DFT results

At the PBE0-D3(BJ)//ωB97X-D3(BJ) level, gaseous CuFCl (name: chlorofluorocopper) shows an ionization energy without geometry relaxation of 11.65 eV.